| formula | symmetry | case | theory | calculated energy band gap [eV] |
|---|---|---|---|---|
| SnPtGe | F-43m | (110) face, 6.6 Å film | GGA-PBEsol | 0.0 |